Computed values

Compound & Case & Method & Remark & Common logarithm of an upper bound on the high-pressure-limit rate constant in s⁻¹ at 200 °C & Common logarithm of an upper bound on the high-pressure-limit rate constant in s⁻¹ at 300 °C & Common logarithm of an upper bound on the high-pressure-limit rate constant in s⁻¹ at 400 °C \\
\hline
gas-phase reaction In(iPr)3 → In(iPr)2 + iPr & - & a collision-limit estimate on r2SCAN-D4//PBE0-D3(BJ) & not checked against measurements & -0.5 & 3.0 & 5.4 \\
gas-phase reaction Ru(PhEt)(cod) → Ru(PhEt) + cod & PhEt: ethylbenzene, cod: 1,5-cyclooctadiene & a collision-limit estimate on PBE0-D3(BJ) & not checked against measurements & -17.9 & -11.0 & -6.2 \\